DFT results

transition-state theory on r2SCAN+rVV10 gives W(CO)6 adsorbed on bare TiN(100) (1.16 nm² cell) (remark: not checked against measurements) a molecular desorption activation energy from the local Arrhenius slope at 250 °C of 1.66 eV, a base-10 logarithm of the Arrhenius A factor for non-dissociative desorption in s⁻¹ at 250 °C of 19.4, a base-10 logarithm of the rate constant for desorption of the intact molecule in s⁻¹ at 150 °C of -0.4, a base-10 logarithm of the rate constant for desorption of the intact molecule in s⁻¹ at 250 °C of 3.4, a base-10 logarithm of the rate constant for desorption of the intact molecule in s⁻¹ at 350 °C of 6.0 and a base-10 logarithm of the rate constant for desorption of the intact molecule in s⁻¹ at 450 °C of 7.8.
transition-state theory on HSE06-D3(BJ)//r2SCAN+rVV10 predicts that MoF6 adsorbed on a full inhibitor layer of butylphosphonic acid (bound by BuPO3H2 + OH* → PC4H10O3* + H2O; 5.4 per nm²), less one molecule per cell, on OH-terminated amorphous Al₂O₃ (7.2 OH nm⁻²) (1.11 nm² cell) (remark: not checked against measurements; one patch of a glass that a learned potential made; the reference layer relaxed to a lower form; the slab has a lower form; with estimated vibrations) has a molecular desorption activation energy from the local Arrhenius slope at 400 °C of 0.75 eV, a base-10 logarithm of the rate constant for desorption of the intact molecule in s⁻¹ at 250 °C of 8.0, a base-10 logarithm of the rate constant for desorption of the intact molecule in s⁻¹ at 400 °C of 9.7 and a base-10 logarithm of the rate constant for desorption of the intact molecule in s⁻¹ at 550 °C of 10.7.
transition-state theory on optB88-vdW//r2SCAN+rVV10 gives bis(cyclopentadienyl)dimethylhafnium adsorbed on a full inhibitor layer of 3-hexyne (bound by hexyne → C6H9* + ½ H2; 3.4 per nm²), less one molecule per cell, on pristine W(110) (1.48 nm² cell) (remark: not checked against measurements; with estimated vibrations) a molecular desorption activation energy from the local Arrhenius slope at 250 °C of 0.83 eV, a base-10 logarithm of the rate constant for desorption of the intact molecule in s⁻¹ at 150 °C of 7.9, a base-10 logarithm of the rate constant for desorption of the intact molecule in s⁻¹ at 250 °C of 9.8 and a base-10 logarithm of the rate constant for desorption of the intact molecule in s⁻¹ at 350 °C of 11.1.
transition-state theory on rev-vdW-DF2//r2SCAN+rVV10 predicts that tetrakis(dimethylamido)hafnium adsorbed on a full inhibitor layer of trichloro(propyl)silane (bound by Si(nPr)Cl3 + H* → SiC3H7Cl2* + HCl; 2.5 per nm²) on amorphous HfO2 with 6.7 OH per nm² (1.19 nm² cell) (remark: not checked against measurements; one patch of a glass that a learned potential made; with estimated vibrations) has a molecular desorption activation energy from the local Arrhenius slope at 250 °C of 0.65 eV, a base-10 logarithm of the rate constant for desorption of the intact molecule in s⁻¹ at 150 °C of 11.4 and a base-10 logarithm of the rate constant for desorption of the intact molecule in s⁻¹ at 250 °C of 12.9.
transition-state theory on optB88-vdW//r2SCAN+rVV10 gives RuO4 adsorbed on a full inhibitor layer of HCOOH (bound by HCOOH + OH* → CHO2* + H2O; 4.1 per nm²), less one molecule per cell, on OH-terminated amorphous SiO₂ (4.1 OH nm⁻²) (1.45 nm² cell) (remark: not checked against measurements; one patch of a glass that a learned potential made; the slab has a lower form; with estimated vibrations) a molecular desorption activation energy from the local Arrhenius slope at 250 °C of 0.64 eV, a base-10 logarithm of the rate constant for desorption of the intact molecule in s⁻¹ at 150 °C of 7.8, a base-10 logarithm of the rate constant for desorption of the intact molecule in s⁻¹ at 250 °C of 9.3 and a base-10 logarithm of the rate constant for desorption of the intact molecule in s⁻¹ at 350 °C of 10.2.
transition-state theory on r2SCAN+rVV10 predicts that MoCl5 adsorbed on a full inhibitor layer of bis(dimethylamino)dimethylsilane (bound by SiMe2(NMe2)2 → SiC6H17N2* + ½ H2; 1.9 per nm²) on bare Ru(0001) (1.57 nm² cell) (remark: not checked against measurements; the adsorbed precursor is ionized, so this holds only at about one per cell; with estimated vibrations) has a molecular desorption activation energy from the local Arrhenius slope at 400 °C of 2.20 eV, a base-10 logarithm of the Arrhenius A factor for non-dissociative desorption in s⁻¹ at 400 °C of 16.8, a base-10 logarithm of the rate constant for desorption of the intact molecule in s⁻¹ at 250 °C of -4.4, a base-10 logarithm of the rate constant for desorption of the intact molecule in s⁻¹ at 400 °C of 0.4 and a base-10 logarithm of the rate constant for desorption of the intact molecule in s⁻¹ at 550 °C of 3.3.
transition-state theory on r2SCAN+rVV10 gives tricarbonyl(2,3-dimethylbutadiene)ruthenium adsorbed on AlN(0001) fully covered by NH₂ and NH₃ in a 3:1 ratio, one per top Al site (1.00 nm² cell) (remark: not checked against measurements; the polar slab has an unscreened field) a molecular desorption activation energy from the local Arrhenius slope at 250 °C of 0.57 eV, a base-10 logarithm of the Arrhenius A factor for non-dissociative desorption in s⁻¹ at 250 °C of 17.9, a base-10 logarithm of the rate constant for desorption of the intact molecule in s⁻¹ at 150 °C of 11.2 and a base-10 logarithm of the rate constant for desorption of the intact molecule in s⁻¹ at 250 °C of 12.5.
transition-state theory on HSE06-D3(BJ)//r2SCAN+rVV10 gives tricarbonyl(cycloheptatriene)molybdenum adsorbed on amorphous Ta2O5 with 4.7 OH per nm² (1.27 nm² cell) (remark: not checked against measurements; one patch of a glass that a learned potential made; the slab has a lower form) a molecular desorption activation energy from the local Arrhenius slope at 250 °C of 1.51 eV, a base-10 logarithm of the rate constant for desorption of the intact molecule in s⁻¹ at 150 °C of 0.8, a base-10 logarithm of the rate constant for desorption of the intact molecule in s⁻¹ at 250 °C of 4.2, a base-10 logarithm of the rate constant for desorption of the intact molecule in s⁻¹ at 350 °C of 6.5 and a base-10 logarithm of the rate constant for desorption of the intact molecule in s⁻¹ at 450 °C of 8.2.
transition-state theory on rev-vdW-DF2//r2SCAN+rVV10 gives MoO2Cl2 adsorbed on a full inhibitor layer of butanethiol (bound by BuSH + OH* → C4H9S* + H2O; 4.1 per nm²), less one molecule per cell, on amorphous WO3 with 4.1 OH per nm² (a model of tungsten's native oxide) (1.46 nm² cell) (remark: not checked against measurements; one patch of a glass that a learned potential made; with estimated vibrations) a molecular desorption activation energy from the local Arrhenius slope at 400 °C of 0.69 eV, a base-10 logarithm of the rate constant for desorption of the intact molecule in s⁻¹ at 250 °C of 11.3 and a base-10 logarithm of the rate constant for desorption of the intact molecule in s⁻¹ at 400 °C of 12.8.
transition-state theory on HSE06-D3(BJ)//r2SCAN+rVV10 predicts that tetrakis(dimethylamido)hafnium adsorbed on a full inhibitor layer of butyltrihydroxysilane (bound by Si(nBu)(OH)3 + NH2* → SiC4H11O3* + NH3; 3.4 per nm²) on amorphous Si₃N₄, surface groups: 4.3 NH₂/nm² + 4.3 NH/nm² (1.16 nm² cell) (remark: not checked against measurements; one patch of a glass that a learned potential made; the slab has a lower form; with estimated vibrations) has a molecular desorption activation energy from the local Arrhenius slope at 250 °C of 0.67 eV, a base-10 logarithm of the rate constant for desorption of the intact molecule in s⁻¹ at 150 °C of 11.1 and a base-10 logarithm of the rate constant for desorption of the intact molecule in s⁻¹ at 250 °C of 12.7.
transition-state theory on optB88-vdW//r2SCAN+rVV10 gives HfCl4 adsorbed on a full inhibitor layer of 3-hexyne (bound by hexyne → C6H9* + ½ H2; 2.7 per nm²) on pristine Cu(111) (1.48 nm² cell) (remark: not checked against measurements; the inhibitors move aside, over an unknown barrier; with estimated vibrations) a molecular desorption activation energy from the local Arrhenius slope at 250 °C of 0.83 eV, a base-10 logarithm of the rate constant for desorption of the intact molecule in s⁻¹ at 150 °C of 6.9, a base-10 logarithm of the rate constant for desorption of the intact molecule in s⁻¹ at 250 °C of 8.8 and a base-10 logarithm of the rate constant for desorption of the intact molecule in s⁻¹ at 350 °C of 10.1.
transition-state theory on rev-vdW-DF2//r2SCAN+rVV10 gives MoCl5 adsorbed on a full inhibitor layer of butanethiol (bound by BuSH → C4H9S* + ½ H2; 5.9 per nm²), less one molecule per cell, on pristine Mo(110) (1.54 nm² cell) (remark: not checked against measurements; it binds more strongly between the inhibitors; the adsorbed precursor is ionized, so this holds only at about one per cell; with estimated vibrations) a molecular desorption activation energy from the local Arrhenius slope at 400 °C of 1.56 eV, a base-10 logarithm of the rate constant for desorption of the intact molecule in s⁻¹ at 250 °C of 1.8, a base-10 logarithm of the rate constant for desorption of the intact molecule in s⁻¹ at 400 °C of 5.2 and a base-10 logarithm of the rate constant for desorption of the intact molecule in s⁻¹ at 550 °C of 7.3.
transition-state theory on r2SCAN+rVV10 gives H2O adsorbed on a full inhibitor layer of 3-hexyne (bound by hexyne + H* → C6H11*; 2.7 per nm²) on OH-terminated amorphous TiO₂ (4.1 OH nm⁻²) (1.46 nm² cell) (remark: this method missed its lab check on layers' densities and losses; one patch of a glass that a learned potential made) a molecular desorption activation energy from the local Arrhenius slope at 250 °C of 0.78 eV, a base-10 logarithm of the Arrhenius A factor for non-dissociative desorption in s⁻¹ at 250 °C of 16.2, a base-10 logarithm of the rate constant for desorption of the intact molecule in s⁻¹ at 150 °C of 7.0, a base-10 logarithm of the rate constant for desorption of the intact molecule in s⁻¹ at 250 °C of 8.8, a base-10 logarithm of the rate constant for desorption of the intact molecule in s⁻¹ at 350 °C of 9.9 and a base-10 logarithm of the rate constant for desorption of the intact molecule in s⁻¹ at 450 °C of 10.8.
transition-state theory on rev-vdW-DF2//r2SCAN+rVV10 gives H2O adsorbed on a full inhibitor layer of aniline (bound by aniline + OH* → C6H6N* + H2O; 3.6 per nm²) on (0001) surface of wurtzite CoO bearing 5.7 bridging OH groups per square nanometre, representing cobalt native oxide (1.40 nm² cell) (remark: r2SCAN+rVV10 missed its lab check on layers' densities and losses; includes a rearrangement of the surface; this method nearly closes the oxide's gap) a molecular desorption activation energy from the local Arrhenius slope at 250 °C of 0.70 eV, a base-10 logarithm of the rate constant for desorption of the intact molecule in s⁻¹ at 150 °C of 8.7, a base-10 logarithm of the rate constant for desorption of the intact molecule in s⁻¹ at 250 °C of 10.3, a base-10 logarithm of the rate constant for desorption of the intact molecule in s⁻¹ at 350 °C of 11.4 and a base-10 logarithm of the rate constant for desorption of the intact molecule in s⁻¹ at 450 °C of 12.2.
transition-state theory on ωB97M-V//r2SCAN+rVV10 predicts that H2 adsorbed on a full inhibitor layer of acetic acid (bound by AcOH + OH* → C2H3O2* + H2O; 4.5 per nm²) on hydroxylated monoclinic ZrO2(-111), with 4.5 bridging OH per nm² (1.33 nm² cell) (remark: r2SCAN+rVV10 missed its lab check on layers' densities and losses) has a molecular desorption activation energy from the local Arrhenius slope at 250 °C of 0.15 eV, a base-10 logarithm of the rate constant for desorption of the intact molecule in s⁻¹ at 150 °C of 12.2, a base-10 logarithm of the rate constant for desorption of the intact molecule in s⁻¹ at 250 °C of 12.5, a base-10 logarithm of the rate constant for desorption of the intact molecule in s⁻¹ at 350 °C of 12.7 and a base-10 logarithm of the rate constant for desorption of the intact molecule in s⁻¹ at 450 °C of 12.9.
transition-state theory on optB88-vdW//r2SCAN+rVV10 predicts that bis(tert-butylimido)bis(dimethylamido)molybdenum adsorbed on amorphous MoO3 with 4.1 OH per nm² (a model of molybdenum's native oxide) (1.46 nm² cell) (remark: not checked against measurements; an electron probably moves on adsorption; its electronic state is in doubt; one patch of a glass that a learned potential made; the adsorbed molecule is an ion) has a molecular desorption activation energy from the local Arrhenius slope at 250 °C of 1.63 eV, a base-10 logarithm of the rate constant for desorption of the intact molecule in s⁻¹ at 150 °C of 0.4, a base-10 logarithm of the rate constant for desorption of the intact molecule in s⁻¹ at 250 °C of 4.1, a base-10 logarithm of the rate constant for desorption of the intact molecule in s⁻¹ at 350 °C of 6.6 and a base-10 logarithm of the rate constant for desorption of the intact molecule in s⁻¹ at 450 °C of 8.4.